Calculated properties

Within r2SCAN, La4Sn2O (I4/mmm) is found to have a Drude plasma energy ħΩ_p of 2.14 eV, an rms Fermi velocity ⟨v_F²⟩^(1/2) of 3.49 ×10⁵ m/s, a product of electrical resistivity ρ and carrier mean free path λ of 39.3 ×10⁻¹⁶ Ω m², a lowest Drude plasma frequency of 1.95 eV, a plasma frequency along the direction where it is highest of 2.23 eV and a ρ_0λ along the best axis of 38.0 ×10⁻¹⁶ Ω m².